formula  space group  system  theory  remark  magnetic moment [μB per atom]
MnZn4S5  P63mc  -  DFT-PBE  -  0.50
AgMnO₄Ti  Pnma  -  PBE+U  -  0.57
GeMoO₄  Cmmm  -  DFT-PBEsol  -  0.00
CrMoO₆Sr₂  P4/mmm  (001) plane strained biaxially by +1%  DFT (LDA)  not the ground state  0.21
rock-salt ErSb  Fm3̄m  -  DFT-r2SCAN  -  1.41
Ag₃Co₃Fe₂  P4mm  keeping the Fe₂Co₃Cu₃ lattice  DFT-r2SCAN  -  1.34
CoFeO₅Ti  Cm  -  DFT-HSE06  doubtful: the run may have ended in a false, metastable or unconverged electronic or spin state  0.00
NiRu₅Ti₄  P4/mmm  -  DFT-PBE  -  0.14